| formula | symmetry | case | functional | remark | defect formation energy [eV] |
|---|---|---|---|---|---|
| IrB3 | P63/mmc, hexagonal | neutral Ir vacancy, 32-atom cell, Ir-rich | DFT (r2SCAN) | - | 0.29 |
| Ag4Zn2Al | Cmmm, orthorhombic | neutral Ag vacancy (10-fold site), 28-atom cell, from the pure elements | SCAN+rVV10 | doubtful: it includes the strain energy of another functional's geometry | 0.92 |
| Hf3Ta3NbC7 | P1, triclinic | neutral Nb-on-Hf antisite defect (site 1 of 3), 28-atom cell, from the pure elements | hybrid DFT (HSE06) | doubtful: it includes the strain energy of another functional's geometry | 0.94 |
| InGa2P2Sb | Cm, monoclinic | neutral P vacancy (next to 2 Ga and 2 In), 36-atom cell, from the pure elements | PET-OMAD-S (machine-learned potential) | - | 2.45 |
| Sr2RuGa3 | P63/mmc, hexagonal | neutral Sr vacancy, 36-atom cell, from the pure elements | DFT (r2SCAN) | - | 1.61 |
| Sr2PdAg3Sb4 | P-4m2, tetragonal | neutral Ag-on-Sb antisite defect (site 3 of 3), 40-atom cell, from the pure elements | DFT-PBEsol | - | 1.42 |
| Hf2In4Ga | P4/mbm, tetragonal | neutral In-on-Hf antisite defect, 28-atom cell, from the pure elements | DFT-PBEsol | - | 1.55 |
| Sr3Zn3Al | P-1 | neutral Zn vacancy (next to 2 Zn), 28-atom cell, from the pure elements | hybrid DFT (HSE06) | doubtful: it includes the strain energy of another functional's geometry | 0.62 |
| GaAl5N4P2 | Cm, monoclinic | neutral P vacancy (site 2 of 2), 24-atom cell, from the pure elements | MACE-MPA-0 (machine-learned potential) | - | 2.30 |
| WMoSSe3 | Pmm2, orthorhombic | neutral Mo-on-Se antisite defect (site 2 of 3), 48-atom cell, from the pure elements | optB88-vdW | doubtful: it includes the strain energy of another functional's geometry | 4.65 |
| HfRhPdSn | F-43m, cubic | neutral Sn-on-Rh antisite defect, 32-atom cell, from the pure elements | hybrid DFT (HSE06) | doubtful: it includes the strain energy of another functional's geometry | 3.06 |
| HfTiZnGa | I-4m2 | neutral Ti-on-Ga antisite, 32-atom cell, from the pure elements | MACE-MPA-0 (machine-learned potential) | - | 1.53 |
| Mn2FeGe3 | Cmmm, orthorhombic | neutral Ge vacancy (site 1 of 2), 36-atom cell, from the pure elements | DFT (LDA) | doubtful: it includes the strain energy of another functional's geometry | 3.39 |
| WVS3Se | Imm2, orthorhombic | neutral W vacancy, 24-atom cell, from the pure elements | rVV10 | - | 5.24 |
| TaNbMoAl9 | Cm, monoclinic | neutral Al vacancy (next to 8 Al, 3 Mo and 1 Ta), 36-atom cell, from the pure elements | SevenNet-0 (machine-learned potential) | - | 1.11 |
| Sr2CrTaO6 | I4/m, tetragonal | neutral Sr vacancy, 30-atom cell, from the pure elements | hybrid DFT (HSE06) | not the ground state; doubtful: it includes the strain energy of another functional's geometry | 8.58 |